DFT results

monoclinic Pb$_{2}$Cd$_{3}$HgSe$_{2}$Te$_{4}$ in Cm by PBE0 (remark: doubtful: it includes the strain energy of another functional's geometry) → formation energy referenced to the Cm phases of PbCd$_{2}$SeTe$_{2}$ and PbHg$_{2}$SeTe$_{2}$ -2.597 meV per atom